[PBEsol + SOC + Landauer transport] bcc Ta(110) / bcc Mo(110) junction, stack given from the bottom up, maximum strain 2.4%, parallel close-packed rows (remark: the same calculation in r2SCAN missed its lab check; an idealized interface): Sharvin-corrected specific resistance = 0.677 fΩ m², mean electron reflectance for upward incidence from the lower Ta = 59.7 %, average reflection probability R for electrons incident from the upper Mo side = 37.3 %, G/A (Landauer) = 0.7156 ×10¹⁵ S/m²
[LAK + Landauer transport] θ-CuAl2(110)/N (8.2 nm⁻²)/θ-CuAl2(110) junction with Al termination below and Al2 termination above, lower layer first, close-packed rows parallel (remark: the same calculation in r2SCAN missed its lab check on sharp joins of pure metals; an idealized interface; a lower structure may exist): Sharvin-corrected specific resistance = 2.77 fΩ m², mean reflection coefficient for electrons = 71.0 %, G/A (Landauer) = 0.2557 ×10¹⁵ S/m²
[PBEsol + Landauer transport] Σ17 (530)[001] symmetric tilt grain boundary in CsCl-type IrAl (remark: the same calculation in r2SCAN missed its lab check on pure metals' clean boundaries): Sharvin-corrected specific resistance = 8.17 fΩ m², mean reflection coefficient for electrons = 72.8 %, G/A (Landauer) = 0.08910 ×10¹⁵ S/m²
[LAK + Landauer transport] Σ9 (114)[1-10] symmetric tilt grain boundary in bcc W (remark: the same calculation in r2SCAN missed its lab check): Sharvin-corrected specific resistance = 1.54 fΩ m², mean reflection coefficient for electrons = 54.1 %, G/A (Landauer) = 0.3515 ×10¹⁵ S/m²
[r²SCAN + Landauer transport] Σ33 (441)[1-10] symmetric tilt grain boundary in fcc Ir (remark: this method missed its lab check; may include another fault beside the boundary): Sharvin-corrected specific resistance = 0.647 fΩ m², mean reflection coefficient for electrons = 56.4 %, G/A (Landauer) = 0.8716 ×10¹⁵ S/m²
[r²SCAN + Landauer transport] CsCl-type RuAl(110) / MnP-type NiSi(010) junction, written bottom/top, 9:4 surface unit cells matched, mismatch strain up to 2%, each crystal twisted by 9° from the previous one (close-packed rows) (remark: this method missed its lab check on sharp joins of pure metals; an idealized interface; may not be converged; it has moments that may be an artifact; a lower structure may exist): Sharvin-corrected specific resistance = 2.23 fΩ m², average interface reflection coefficient for electrons coming from the RuAl below = 78.8 %, ⟨R⟩ from the top NiSi side = 48.2 %, G/A (Landauer) = 0.2847 ×10¹⁵ S/m²
[PBEsol + Landauer transport] Σ11(332)[1-10] symmetric tilt GB in fcc Rh (remark: the same calculation in r2SCAN missed its lab check): Sharvin-corrected specific resistance = 0.329 fΩ m², mean reflection coefficient for electrons = 42.2 %, G/A (Landauer) = 1.283 ×10¹⁵ S/m²
[PBEsol + Landauer transport] the asymmetric 43.1° grain boundary (3 -15 5)/(13 -9 3) (Σ37) in fcc Cu (remark: the same calculation in r2SCAN missed its lab check): Sharvin-corrected specific resistance = 0.205 fΩ m², electron reflection coefficient R (mean), (3 -15 5) side incidence = 18.4 %, electron reflection coefficient R (mean), (13 -9 3) side incidence = 19.6 %, G/A (Landauer) = 0.9278 ×10¹⁵ S/m²
[PBEsol + Landauer transport] the Σ19 (331)[1-10] symmetric tilt grain boundary in fluorite CoSi2 (remark: the same calculation in r2SCAN missed its lab check on pure metals' clean boundaries): Sharvin-corrected specific resistance = 1.12 fΩ m², mean reflection coefficient for electrons = 47.6 %, G/A (Landauer) = 0.4257 ×10¹⁵ S/m²
[r²SCAN + Landauer transport] the Σ3 (11-1)/(-1-15)[1-10] asymmetric tilt grain boundary in CsCl-type RuAl (remark: this method missed its lab check on pure metals' clean boundaries): Sharvin-corrected specific resistance = 1.11 fΩ m², electron reflection coefficient R (mean), (11-1) side incidence = 61.1 %, electron reflection coefficient R (mean), (-1-15) side incidence = 58.4 %, G/A (Landauer) = 0.5399 ×10¹⁵ S/m²
[LAK + Landauer transport] the fcc Au(111) / bcc Mo(110) junction, listed from the bottom up, matched at 14:15 surface cells, strained by up to 1%, close-packed rows parallel (remark: the same calculation in r2SCAN missed its lab check; an idealized interface): Sharvin-corrected specific resistance = 1.95 fΩ m², mean electron reflectance for upward incidence from the lower Au = 60.8 %, average reflection probability R for electrons incident from the upper Mo side = 69.8 %, G/A (Landauer) = 0.3348 ×10¹⁵ S/m²
[LAK + Landauer transport] Σ3 (110)/(114) [1-10] asymmetric tilt grain boundary in silver, fcc phase (remark: the same calculation in r2SCAN missed its lab check): Sharvin-corrected specific resistance = 0.0908 fΩ m², electron reflection coefficient R (mean), (110) side incidence = 9.38 %, electron reflection coefficient R (mean), (114) side incidence = 5.55 %, G/A (Landauer) = 0.8222 ×10¹⁵ S/m²
[PBEsol + Landauer transport] the Σ3 (112)[1-10] symmetric tilt grain boundary in rock-salt HfN (remark: the same calculation in r2SCAN missed its lab check on pure metals' clean boundaries): Sharvin-corrected specific resistance = 2.13 fΩ m², mean reflection coefficient for electrons = 71.3 %, G/A (Landauer) = 0.3341 ×10¹⁵ S/m²
[LAK + Landauer transport] Σ43 (556)[1-10] symmetric tilt grain boundary in bcc Mo (remark: the same calculation in r2SCAN missed its lab check): Sharvin-corrected specific resistance = 0.742 fΩ m², mean reflection coefficient for electrons = 46.3 %, G/A (Landauer) = 0.6240 ×10¹⁵ S/m²
[LAK + Landauer transport] Ti(0001) (A3)/Al(111) (A1) heterojunction, stack given from the bottom up, maximum strain 2%, parallel close-packed rows (remark: the same calculation in r2SCAN missed its lab check; an idealized interface): Sharvin-corrected specific resistance = 3.38 fΩ m², mean electron reflectance for upward incidence from the lower Ti = 66.2 %, average reflection probability R for electrons incident from the upper Al side = 83.2 %, G/A (Landauer) = 0.2211 ×10¹⁵ S/m²
[r²SCAN + Landauer transport] the Mo2N (fcc metal with ordered N in half of its octahedral holes)(001) / hcp Ru(0001) junction, listed from the bottom up, matched at 6:17 surface cells, strained by up to 1.8%, each crystal's close-packed rows turned from the last one's by 4° (remark: this method missed its lab check on sharp joins of pure metals; an idealized interface; may not be converged): Sharvin-corrected specific resistance = 2.07 fΩ m², average interface reflection coefficient for electrons coming from the Mo2N below = 51.8 %, average reflection probability R for electrons incident from the upper Ru side = 81.0 %, G/A (Landauer) = 0.3213 ×10¹⁵ S/m²
[PBEsol + Landauer transport] Σ3 (11-1)/(-1-15)[1-10] asymmetric tilt grain boundary in fluorite NiSi2 (remark: the same calculation in r2SCAN missed its lab check on pure metals' clean boundaries): Sharvin-corrected specific resistance = 2.57 fΩ m², electron reflection coefficient R (mean), (11-1) side incidence = 61.8 %, electron reflection coefficient R (mean), (-1-15) side incidence = 58.4 %, G/A (Landauer) = 0.2340 ×10¹⁵ S/m²
[LAK + Landauer transport] hcp Ru(0001) on both sides of 12.3 H atoms per nm², lower layer first, close-packed rows parallel (remark: the same calculation in r2SCAN missed its lab check on sharp joins of pure metals; an idealized interface): Sharvin-corrected specific resistance = 0.114 fΩ m², mean reflection coefficient for electrons = 16.3 %, G/A (Landauer) = 1.429 ×10¹⁵ S/m²
[r²SCAN + Landauer transport] about 10 Å of melt-quenched W5Si3 sandwiched between fcc Cu(111) contacts, mean of 3 small samples, listed from the bottom up, close-packed rows parallel, the two leads twinned (remark: this method missed its lab check on sharp joins of pure metals; a learned potential made the glass): Sharvin-corrected specific resistance = 2.55 fΩ m²
[LAK + Landauer transport] hcp Ru(0001) / Os2Al3-type Os2Al3(110) junction, written bottom/top, 15:3 surface unit cells matched, mismatch strain up to 1.3%, each crystal twisted by 26° from the previous one (close-packed rows) (remark: the same calculation in r2SCAN missed its lab check on sharp joins of pure metals; an idealized interface): Sharvin-corrected specific resistance = 2.04 fΩ m², mean electron reflectance for upward incidence from the lower Ru = 82.0 %, ⟨R⟩ from the top Os2Al3 side = 43.3 %, G/A (Landauer) = 0.3072 ×10¹⁵ S/m²
[LAK + Landauer transport] C54-TiSi2(001)/C54-TiSi2(001) interface containing H at an areal density of 6.8 × 10¹⁴ atoms/cm², bottom first and top last, parallel alignment of close-packed rows, a-axis shortest, c-axis longest (remark: the same calculation in r2SCAN missed its lab check on sharp joins of pure metals; an idealized interface): Sharvin-corrected specific resistance = 1.17 fΩ m², mean reflection coefficient for electrons = 38.6 %, G/A (Landauer) = 0.3302 ×10¹⁵ S/m²
[r²SCAN + Landauer transport] the asymmetric 52.2° grain boundary (5 -11 3)/(-5 -9 7) (Σ31) in CsCl-type NiAl (remark: this method missed its lab check on pure metals' clean boundaries; may depend on the cell's size; a form of nearly equal energy has another resistance; may not be converged): Sharvin-corrected specific resistance = 0.685 fΩ m², electron reflection coefficient R (mean), (5 -11 3) side incidence = 40.6 %, electron reflection coefficient R (mean), (-5 -9 7) side incidence = 42.9 %, G/A (Landauer) = 0.6095 ×10¹⁵ S/m²
[PBEsol + SOC + Landauer transport] symmetric tilt boundary on the (30-31) plane of hcp osmium, rotation axis [1-210] (remark: the same calculation in r2SCAN missed its lab check): Sharvin-corrected specific resistance = 1.12 fΩ m², mean reflection coefficient for electrons = 55.9 %, G/A (Landauer) = 0.4987 ×10¹⁵ S/m²
[LAK + Landauer transport] asymmetric Σ9 [1-10] (771)//(-5-57) tilt boundary in face-centered cubic gold (remark: the same calculation in r2SCAN missed its lab check; a lower structure may exist; may depend on the cell's size): Sharvin-corrected specific resistance = 0.321 fΩ m², electron reflection coefficient R (mean), (771) side incidence = 24.2 %, electron reflection coefficient R (mean), (-5-57) side incidence = 19.8 %, G/A (Landauer) = 0.6842 ×10¹⁵ S/m²
[r²SCAN + Landauer transport] Σ11 (332)[1-10] symmetric tilt grain boundary in L12 Al3Sc (remark: this method missed its lab check on pure metals' clean boundaries; a lower structure may exist; may depend on the cell's size): Sharvin-corrected specific resistance = 1.52 fΩ m², mean reflection coefficient for electrons = 45.6 %, G/A (Landauer) = 0.3001 ×10¹⁵ S/m²
[r²SCAN + Landauer transport] the fcc Cu(111) / L12 Al3Sc(111) junction, listed from the bottom up, matched at 16:3 surface cells, strained by up to 0.5%, each crystal's close-packed rows turned from the last one's by 30° (remark: this method missed its lab check on sharp joins of pure metals; an idealized interface): Sharvin-corrected specific resistance = 1.59 fΩ m², mean electron reflectance for upward incidence from the lower Cu = 69.8 %, ⟨R⟩ from the top Al3Sc side = 37.3 %, G/A (Landauer) = 0.3363 ×10¹⁵ S/m²
[r²SCAN + Landauer transport] the Σ53 (720)[001] symmetric tilt grain boundary in fcc Al (remark: this method missed its lab check): Sharvin-corrected specific resistance = 0.326 fΩ m², mean reflection coefficient for electrons = 31.9 %, G/A (Landauer) = 0.9803 ×10¹⁵ S/m²
[PBEsol + Landauer transport] (21-32) twin GB in TiB2 (AlB2 prototype) (remark: the same calculation in r2SCAN missed its lab check on pure metals' clean boundaries): Sharvin-corrected specific resistance = 3.19 fΩ m², mean reflection coefficient for electrons = 51.4 %, G/A (Landauer) = 0.1612 ×10¹⁵ S/m²
[LAK + Landauer transport] MoSi2(110)/N/MoSi2(110) contact (C11b leads, 7.1 N atoms/nm²), lower layer first, close-packed rows parallel (remark: the same calculation in r2SCAN missed its lab check on sharp joins of pure metals; an idealized interface; sensitive to the cell, as the crystal has few channels): Sharvin-corrected specific resistance = 20.0 fΩ m², mean reflection coefficient for electrons = 67.5 %, G/A (Landauer) = 0.03381 ×10¹⁵ S/m²
[r²SCAN + Landauer transport] the C11b WSi2(110) / 4 atomic planes of hcp Ru(0001) / C11b WSi2(110) junction, listed from the bottom up, matched at 1:3:1 surface cells, strained by up to 2.5%, close-packed rows parallel (remark: this method missed its lab check on sharp joins of pure metals; an idealized interface; sensitive to the cell, as the crystal has few channels; a lower structure may exist): Sharvin-corrected specific resistance = 11.7 fΩ m², mean reflection coefficient for electrons = 60.4 %, G/A (Landauer) = 0.05182 ×10¹⁵ S/m²
[PBEsol + Landauer transport] Ti-terminated rock-salt TiN(111) / bcc Mo(110) junction, ordered bottom → top, 9:10 lateral supercell, strained ≤0.7%, close-packed directions in parallel (remark: the same calculation in r2SCAN missed its lab check on sharp joins of pure metals; an idealized interface): Sharvin-corrected specific resistance = 1.43 fΩ m², average interface reflection coefficient for electrons coming from the TiN below = 65.9 %, average reflection probability R for electrons incident from the upper Mo side = 62.3 %, G/A (Landauer) = 0.4499 ×10¹⁵ S/m²
[PBEsol + Landauer transport] hcp Ru(0001) – MnP-type PtSi(010) heterointerface, written bottom/top, 16:3 surface unit cells matched, mismatch strain up to 2.5%, each crystal twisted by 8° from the previous one (close-packed rows) (remark: the same calculation in r2SCAN missed its lab check on sharp joins of pure metals; an idealized interface; a lower structure may exist): Sharvin-corrected specific resistance = 2.25 fΩ m², mean electron reflectance for upward incidence from the lower Ru = 84.0 %, ⟨R⟩ from the top PtSi side = 36.7 %, G/A (Landauer) = 0.2682 ×10¹⁵ S/m²